Calculated properties

optB88-vdW//rev-vdW-DF2 run on atomic carbon adsorbed as a layer on Hf/N-terminated HfN(100), surface cell area 1.03 nm² (remark: not checked against measurements; the surface itself rearranges; the program warned about an electronic state) finished: mean energy of formation per adsorbate from CH₄(g) and H₂(g) at 7.8 per nm² = 2.83 eV, mean energy of formation per adsorbate from CH₄(g) and H₂(g) at 9.7 per nm² = 3.02 eV
RPBE//rev-vdW-DF2 run on surface-bound N(CH₃)₂ on the mixed Ni/Si-terminated (111) plane of NiSi, surface cell area 1.16 nm² (remark: not checked against measurements; the surface itself rearranges; a forced packing, past saturation) finished: coverage-dependent average formation energy per adsorbate, θ = 6.0 nm⁻², relative to CH₄, NH₃ and H₂ in the gas phase = 3.04 eV, coverage-dependent average formation energy per adsorbate, θ = 6.9 nm⁻², relative to CH₄, NH₃ and H₂ in the gas phase = 3.61 eV
r2SCAN+rVV10//rev-vdW-DF2 run on SiH adsorbed on Mo(110), surface cell area 1.12 nm² finished: mean energy of formation per adsorbate from SiH₄(g) and H₂(g) at 14.3 per nm² = -1.13 eV
r2SCAN+rVV10//rev-vdW-DF2 run on an adlayer of CH3C on Al/Co-terminated CoAl(110), 0.91 nm² cell (remark: not checked against measurements; the program warned about an electronic state; the slab's lower magnetic state isn't used) finished: mean energy of formation per adsorbate from CH₄(g) and H₂(g) at 5.5 per nm² = 1.41 eV, mean energy of formation per adsorbate from CH₄(g) and H₂(g) at 6.6 per nm² = 1.53 eV, mean energy of formation per adsorbate from CH₄(g) and H₂(g) at 7.7 per nm² = 1.72 eV, mean energy of formation per adsorbate from CH₄(g) and H₂(g) at 8.8 per nm² = 1.88 eV
rev-vdW-DF2 run on Si adatom layer on Si-terminated NiSi₂(111), surface cell area 1.15 nm² (remark: not checked against measurements; lies above a mixture of thinner and denser layers in rev-vdW-DF2) finished: mean energy of formation per adsorbate from SiH₄(g) and H₂(g) at 5.2 per nm² = -0.03 eV, mean energy of formation per adsorbate from SiH₄(g) and H₂(g) at 10.4 per nm² = -0.06 eV, mean energy of formation per adsorbate from SiH₄(g) and H₂(g) at 13.0 per nm² = -0.06 eV
rev-vdW-DF2 run on Cp adsorbates on CoSi₂(111) with Si termination, surface cell area 1.12 nm² (remark: not checked against measurements; the surface itself rearranges; the thin slab's top layer has slid) finished: mean energy of formation per adsorbate from CH₄(g) and H₂(g) at 3.6 per nm² = 5.55 eV, mean energy of formation per adsorbate from CH₄(g) and H₂(g) at 5.4 per nm² = 6.03 eV
RPBE//rev-vdW-DF2 run on layer of N,N'-dimethylacetamidinate adsorbed on Ru(101̄1), 0.93 nm² cell, Me-amd: N,N'-dimethylacetamidinate (remark: not checked against measurements) finished: coverage-dependent average formation energy per adsorbate, θ = 1.1 nm⁻², relative to CH₄, NH₃ and H₂ in the gas phase = 4.55 eV, coverage-dependent average formation energy per adsorbate, θ = 2.2 nm⁻², relative to CH₄, NH₃ and H₂ in the gas phase = 4.85 eV, coverage-dependent average formation energy per adsorbate, θ = 3.2 nm⁻², relative to CH₄, NH₃ and H₂ in the gas phase = 5.18 eV
RPBE//rev-vdW-DF2 run on an adlayer of atomic I on Si-terminated MnP-type RhSi(011) (axes b < a < c), 1.58 nm² cell (remark: not checked against measurements; lies above a mixture of thinner and denser layers in rev-vdW-DF2) finished: average formation energy per adsorbate with respect to I2 gas, 8.2 adsorbates/nm² = -0.58 eV, average formation energy per adsorbate with respect to I2 gas, 8.8 adsorbates/nm² = -0.49 eV
optB88-vdW//rev-vdW-DF2 run on an adlayer of MeCp on Rh(111), 1.01 nm² cell (remark: not checked against measurements; a forced packing, past saturation) finished: mean energy of formation per adsorbate from CH₄(g) and H₂(g) at 4.0 per nm² = 5.38 eV
optB88-vdW//rev-vdW-DF2 run on SiH-covered Si-terminated tetragonal MoSi₂(112), surface cell area 1.24 nm² (remark: not checked against measurements; the surface itself rearranges) finished: mean energy of formation per adsorbate from SiH₄(g) and H₂(g) at 13.7 per nm² = 0.05 eV
rev-vdW-DF2 run on Ir(211) surface with a cyclopentadienyl adlayer, surface cell area 1.09 nm² (remark: not checked against measurements; a forced packing, past saturation) finished: mean energy of formation per adsorbate from CH₄(g) and H₂(g) at 4.6 per nm² = 4.89 eV, mean energy of formation per adsorbate from CH₄(g) and H₂(g) at 5.5 per nm² = 5.57 eV
rev-vdW-DF2 run on an adlayer of atomic F on Al/Rh-terminated RhAl(110), 1.01 nm² cell (remark: not checked against measurements) finished: average formation energy per adsorbate with respect to F₂ gas, 1.0 adsorbates/nm² = -3.54 eV, average formation energy per adsorbate with respect to F₂ gas, 4.0 adsorbates/nm² = -3.63 eV, average formation energy per adsorbate with respect to F₂ gas, 5.9 adsorbates/nm² = -3.60 eV, average formation energy per adsorbate with respect to F₂ gas, 7.9 adsorbates/nm² = -3.57 eV